Calculated properties

Q: What does HISS give for Zn_Hf defect near the interface between amorphous HfO<sub>2</sub> and the amorphous InGaZn<sub>4</sub>O<sub>7</sub> beneath it (1.0 Å into the amorphous HfO2 from interface 1, at a site bonded to 5 O) (remark: one site in one model; a metastable level in HSE06; involves a charge at which the stack's own anions bond to each other; the same calculation in HSE06 missed its lab check)?
A: The (+2/+1) charge transition level above the a-InGaZn<sub>4</sub>O<sub>7</sub> VBM is 2.00 eV and the (+1/0) charge transition level above the a-InGaZn<sub>4</sub>O<sub>7</sub> VBM is 1.62 eV.